DFT results

1. D024 TiPt3 (P63/mmc, No. 194), Na dopant on a Pt site (Na_Pt) (site 1 of 2), 2.78% Na-doped: MS-PBEl (remark: doubtful: the average over energy may be far from the value at the Fermi level itself, and can even change the other way) DOS near EF (about ±0.4 eV) 0.484 states/eV per atom
2. Ba2SrIn (P4mm, No. 99), neutral C in an interstitial position (C_i), supercell of 32 atoms: MS-PBEl DOS near EF (about ±0.4 eV) 1.064 states/eV per atom